Relaxed structures from a DFT study of these cases:
- Rh in place of one Nb atom 0.7 Å below the Si-terminated NbSi2(10-12) surface
- Rh in place of one Nb atom 1.2 Å below the Si-terminated NbSi2(10-12) surface
- Rh in place of one Nb atom 3.3 Å below the Si-terminated NbSi2(10-12) surface
- Rh in place of one Nb atom 4.1 Å below the Si-terminated NbSi2(10-12) surface

They can include metastable forms, forms that only their symmetry keeps from distorting, and reference structures, such as a clean host or a free molecule. Many lattices were held, and may come from another functional. Learned potentials proposed many of the starting structures, and made any amorphous part.

A slab (23 Nb, 1 Rh and 52 Si atoms), relaxed in rev-vdW-DF2 with the first 24 atoms held:
76
Lattice="9.6135 0 0 0 10.6258 0 0 0 23.9" pbc="T T F"
Si 1.15 6.619 5.537
Si 5.957 6.619 5.537
Si 3.553 10.208 5.5
Si 8.36 10.208 5.5
Si 2.403 2.51 5.987
Si 7.21 2.51 5.987
Si 3.657 5.579 6.362
Si 8.464 5.579 6.362
Nb 1.202 9.098 6.381
Nb 6.008 9.098 6.381
Nb 0 1.47 6.812
Nb 4.807 1.47 6.812
Nb 1.202 4.468 7.243
Nb 6.008 4.468 7.243
Si 3.657 7.987 7.262
Si 8.464 7.987 7.262
Si 2.403 0.43 7.637
Si 7.21 0.43 7.637
Si 3.553 3.358 8.124
Si 8.36 3.358 8.124
Si 1.15 6.947 8.087
Si 5.957 6.947 8.087
Si 0 9.874 8.573
Si 4.807 9.874 8.573
Si 1.252 2.301 8.927
Si 6.063 2.303 8.926
Nb 3.605 5.833 8.983
Nb 8.405 5.834 8.977
Nb 2.39 8.827 9.414
Nb 7.2 8.823 9.421
Nb 3.598 1.194 9.837
Nb 8.405 1.197 9.837
Si 1.241 4.708 9.821
Si 6.065 4.714 9.816
Si 4.811 7.806 10.241
Si 9.601 7.808 10.223
Si 1.127 0.091 10.72
Si 5.948 0.084 10.714
Si 3.555 3.685 10.685
Si 8.368 3.687 10.675
Si 2.356 6.61 11.135
Si 7.183 6.644 11.149
Nb 1.2 2.579 11.547
Nb 6.003 2.581 11.548
Si 3.64 9.696 11.56
Si 8.446 9.693 11.579
Nb 4.814 5.609 11.912
Nb 9.609 5.598 11.963
Si 3.653 1.472 12.441
Si 8.473 1.485 12.444
Nb 1.181 8.563 12.43
Nb 5.948 8.565 12.517
Si 2.375 4.549 12.777
Si 7.212 4.529 12.783
Si 3.474 7.462 13.207
Si 1.166 0.418 13.314
Si 5.974 0.468 13.253
Si 8.316 7.466 13.311
Si 0.01 3.333 13.816
Si 4.787 3.342 13.768
Nb 3.559 9.926 14.136
Si 6.112 6.406 14.156
Si 1.168 6.484 14.221
Nb 8.386 9.946 14.164
Nb 2.413 2.346 14.537
Nb 7.183 2.374 14.512
Rh 3.643 5.333 14.663
Nb 8.431 5.3 14.94
Si 1.223 9.084 15.1
Si 5.995 9.473 15.194
Si 0.105 1.274 15.349
Si 4.861 1.307 15.337
Si 4.404 7.657 15.449
Si 1.311 4.427 15.648
Si 5.94 4.448 15.652
Si 8.887 7.747 15.688

A slab (23 Nb, 1 Rh and 52 Si atoms), relaxed in rev-vdW-DF2 with the first 24 atoms held:
76
Lattice="9.6135 0 0 0 10.6258 0 0 0 23.9" pbc="T T F"
Si 1.15 6.619 5.537
Si 5.957 6.619 5.537
Si 3.553 10.208 5.5
Si 8.36 10.208 5.5
Si 2.403 2.51 5.987
Si 7.21 2.51 5.987
Si 3.657 5.579 6.362
Si 8.464 5.579 6.362
Nb 1.202 9.098 6.381
Nb 6.008 9.098 6.381
Nb 0 1.47 6.812
Nb 4.807 1.47 6.812
Nb 1.202 4.468 7.243
Nb 6.008 4.468 7.243
Si 3.657 7.987 7.262
Si 8.464 7.987 7.262
Si 2.403 0.43 7.637
Si 7.21 0.43 7.637
Si 3.553 3.358 8.124
Si 8.36 3.358 8.124
Si 1.15 6.947 8.087
Si 5.957 6.947 8.087
Si 0 9.874 8.573
Si 4.807 9.874 8.573
Si 1.252 2.302 8.929
Si 6.059 2.298 8.932
Nb 3.597 5.832 8.989
Nb 8.406 5.833 8.98
Nb 2.39 8.823 9.416
Nb 7.204 8.823 9.419
Nb 3.599 1.198 9.831
Nb 8.406 1.193 9.842
Si 1.242 4.703 9.819
Si 6.056 4.707 9.816
Si 0.002 7.813 10.238
Si 4.801 7.803 10.2
Si 1.136 0.086 10.71
Si 5.947 0.095 10.731
Si 3.547 3.684 10.686
Si 8.348 3.684 10.686
Si 7.191 6.619 11.148
Si 2.362 6.624 11.16
Si 3.647 9.709 11.55
Nb 1.188 2.582 11.551
Nb 5.993 2.579 11.562
Si 8.461 9.693 11.571
Nb 4.816 5.606 11.918
Nb 0.001 5.588 11.957
Si 3.658 1.459 12.438
Si 8.43 1.489 12.448
Nb 5.976 8.558 12.402
Nb 1.187 8.572 12.487
Si 2.376 4.548 12.791
Si 7.176 4.571 12.802
Si 3.618 7.522 13.122
Si 1.145 0.462 13.23
Si 8.337 7.457 13.258
Si 5.978 0.386 13.378
Si 4.768 3.318 13.78
Si 9.595 3.352 13.776
Nb 3.578 9.924 14.145
Si 1.038 6.362 14.241
Nb 8.364 9.909 14.164
Si 5.97 6.493 14.302
Nb 7.163 2.399 14.525
Nb 2.39 2.296 14.552
Rh 3.621 5.291 14.675
Nb 8.376 5.28 14.964
Si 5.885 8.872 15.055
Si 1.123 9.446 15.131
Si 0.019 1.304 15.323
Si 4.839 1.36 15.336
Si 2.776 7.577 15.379
Si 1.205 4.285 15.706
Si 5.879 4.465 15.676
Si 8.256 7.76 15.675

A slab (23 Nb, 1 Rh and 52 Si atoms), relaxed in rev-vdW-DF2 with the first 24 atoms held:
76
Lattice="9.6135 0 0 0 10.6258 0 0 0 23.9" pbc="T T F"
Si 1.15 6.619 5.537
Si 5.957 6.619 5.537
Si 3.553 10.208 5.5
Si 8.36 10.208 5.5
Si 2.403 2.51 5.987
Si 7.21 2.51 5.987
Si 3.657 5.579 6.362
Si 8.464 5.579 6.362
Nb 1.202 9.098 6.381
Nb 6.008 9.098 6.381
Nb 0 1.47 6.812
Nb 4.807 1.47 6.812
Nb 1.202 4.468 7.243
Nb 6.008 4.468 7.243
Si 3.657 7.987 7.262
Si 8.464 7.987 7.262
Si 2.403 0.43 7.637
Si 7.21 0.43 7.637
Si 3.553 3.358 8.124
Si 8.36 3.358 8.124
Si 1.15 6.947 8.087
Si 5.957 6.947 8.087
Si 0 9.874 8.573
Si 4.807 9.874 8.573
Si 1.251 2.302 8.915
Si 6.059 2.303 8.934
Nb 3.595 5.831 8.975
Nb 8.396 5.835 8.978
Nb 2.394 8.822 9.42
Nb 7.197 8.824 9.418
Nb 3.596 1.193 9.843
Nb 8.413 1.203 9.839
Si 1.234 4.717 9.816
Si 6.046 4.718 9.825
Si 4.802 7.796 10.223
Si 9.606 7.801 10.219
Si 1.145 0.09 10.718
Si 5.944 0.095 10.728
Si 3.548 3.68 10.698
Si 8.344 3.693 10.685
Si 2.389 6.613 11.155
Si 7.186 6.614 11.157
Nb 1.165 2.588 11.488
Nb 5.982 2.591 11.565
Si 3.658 9.668 11.576
Si 8.47 9.686 11.57
Nb 0.008 5.594 11.964
Nb 4.813 5.59 11.974
Si 8.465 1.478 12.442
Nb 1.186 8.563 12.408
Nb 5.997 8.57 12.418
Si 3.687 1.446 12.454
Si 7.196 4.548 12.817
Si 2.397 4.553 12.789
Si 1.192 0.399 13.29
Si 6.005 0.4 13.321
Si 3.536 7.449 13.297
Si 8.345 7.466 13.271
Si 0.001 3.37 13.717
Si 4.787 3.339 13.79
Nb 3.601 9.934 14.167
Nb 8.421 9.945 14.159
Rh 2.318 2.361 14.253
Si 1.201 6.462 14.273
Si 6.013 6.48 14.306
Nb 7.215 2.338 14.531
Nb 8.46 5.28 14.936
Nb 3.621 5.301 14.953
Si 1.245 8.984 15.039
Si 6.052 9 15.059
Si 4.891 1.24 15.342
Si 0.112 1.408 15.268
Si 1.262 4.375 15.693
Si 6.003 4.41 15.713
Si 4.038 7.725 15.679
Si 8.761 7.724 15.658

A slab (23 Nb, 1 Rh and 52 Si atoms), relaxed in rev-vdW-DF2 with the first 24 atoms held:
76
Lattice="9.6135 0 0 0 10.6258 0 0 0 23.9" pbc="T T F"
Si 1.15 6.619 5.537
Si 5.957 6.619 5.537
Si 3.553 10.208 5.5
Si 8.36 10.208 5.5
Si 2.403 2.51 5.987
Si 7.21 2.51 5.987
Si 3.657 5.579 6.362
Si 8.464 5.579 6.362
Nb 1.202 9.098 6.381
Nb 6.008 9.098 6.381
Nb 0 1.47 6.812
Nb 4.807 1.47 6.812
Nb 1.202 4.468 7.243
Nb 6.008 4.468 7.243
Si 3.657 7.987 7.262
Si 8.464 7.987 7.262
Si 2.403 0.43 7.637
Si 7.21 0.43 7.637
Si 3.553 3.358 8.124
Si 8.36 3.358 8.124
Si 1.15 6.947 8.087
Si 5.957 6.947 8.087
Si 0 9.874 8.573
Si 4.807 9.874 8.573
Si 1.252 2.307 8.93
Si 6.06 2.301 8.933
Nb 3.579 5.834 8.987
Nb 8.401 5.827 8.976
Nb 2.385 8.838 9.376
Nb 7.208 8.814 9.427
Nb 3.599 1.198 9.834
Nb 8.406 1.192 9.844
Si 1.234 4.7 9.825
Si 6.042 4.71 9.831
Si 0.013 7.8 10.2
Si 4.777 7.805 10.213
Si 1.158 0.104 10.697
Si 5.944 0.099 10.721
Si 3.545 3.693 10.688
Si 8.351 3.691 10.693
Si 2.324 6.63 11.161
Si 7.192 6.608 11.152
Nb 6.003 2.583 11.549
Si 3.677 9.71 11.538
Nb 1.2 2.561 11.563
Si 8.432 9.691 11.551
Nb 4.767 5.627 11.968
Nb 9.604 5.574 11.989
Rh 1.176 8.654 12.233
Si 3.659 1.486 12.43
Si 8.469 1.461 12.443
Nb 5.977 8.561 12.398
Si 7.174 4.54 12.808
Si 2.384 4.554 12.792
Si 6.001 0.376 13.339
Si 8.249 7.404 13.307
Si 3.515 7.467 13.282
Si 1.171 0.353 13.377
Si 4.799 3.322 13.801
Si 9.602 3.342 13.783
Nb 3.583 9.909 14.138
Nb 8.409 9.894 14.121
Si 5.967 6.492 14.316
Si 1.155 6.374 14.391
Nb 2.394 2.336 14.513
Nb 7.209 2.322 14.516
Si 1.239 8.833 14.779
Nb 3.583 5.294 14.927
Nb 8.397 5.286 14.954
Si 6.004 8.926 15.044
Si 4.847 1.289 15.293
Si 0.036 1.377 15.298
Si 1.15 4.319 15.74
Si 5.966 4.391 15.677
Si 3.897 7.745 15.69
Si 8.764 7.745 15.666

A slab (23 Nb, 1 Rh and 52 Si atoms), relaxed in rev-vdW-DF2 with the first 24 atoms held:
76
Lattice="9.6135 0 0 0 10.6258 0 0 0 23.9" pbc="T T F"
Si 1.15 6.619 5.537
Si 5.957 6.619 5.537
Si 3.553 10.208 5.5
Si 8.36 10.208 5.5
Si 2.403 2.51 5.987
Si 7.21 2.51 5.987
Si 3.657 5.579 6.362
Si 8.464 5.579 6.362
Nb 1.202 9.098 6.381
Nb 6.008 9.098 6.381
Nb 0 1.47 6.812
Nb 4.807 1.47 6.812
Nb 1.202 4.468 7.243
Nb 6.008 4.468 7.243
Si 3.657 7.987 7.262
Si 8.464 7.987 7.262
Si 2.403 0.43 7.637
Si 7.21 0.43 7.637
Si 3.553 3.358 8.124
Si 8.36 3.358 8.124
Si 1.15 6.947 8.087
Si 5.957 6.947 8.087
Si 0 9.874 8.573
Si 4.807 9.874 8.573
Si 1.281 2.297 8.919
Si 6.058 2.301 8.927
Nb 3.59 5.825 8.98
Nb 8.399 5.834 8.973
Nb 2.385 8.835 9.41
Nb 7.197 8.831 9.41
Nb 3.608 1.21 9.825
Nb 8.405 1.206 9.838
Si 6.05 4.72 9.82
Si 1.233 4.759 9.815
Si 4.791 7.806 10.208
Si 9.601 7.811 10.206
Si 1.137 0.145 10.737
Si 5.957 0.108 10.709
Si 3.569 3.674 10.674
Si 8.335 3.716 10.669
Si 2.387 6.628 11.141
Si 7.183 6.629 11.144
Rh 1.179 2.643 11.496
Nb 6.017 2.593 11.548
Si 3.65 9.698 11.549
Si 8.466 9.692 11.547
Nb 0.008 5.632 11.953
Nb 4.785 5.582 11.963
Si 8.449 1.471 12.41
Nb 1.183 8.597 12.382
Nb 5.987 8.574 12.392
Si 3.748 1.444 12.461
Si 2.358 4.556 12.766
Si 7.209 4.57 12.779
Si 6.005 0.395 13.341
Si 3.527 7.46 13.263
Si 8.328 7.463 13.268
Si 1.216 0.323 13.445
Si 0.036 3.359 13.733
Si 4.818 3.36 13.769
Nb 3.613 9.921 14.132
Nb 8.407 9.937 14.112
Si 1.2 6.492 14.277
Si 5.999 6.49 14.275
Nb 2.419 2.351 14.495
Nb 7.248 2.374 14.469
Nb 3.612 5.305 14.914
Nb 8.432 5.312 14.913
Si 6.042 8.96 15.03
Si 1.253 8.928 15.052
Si 0.043 1.399 15.275
Si 4.867 1.373 15.299
Si 1.179 4.387 15.642
Si 6.008 4.416 15.669
Si 3.944 7.731 15.652
Si 8.741 7.754 15.657
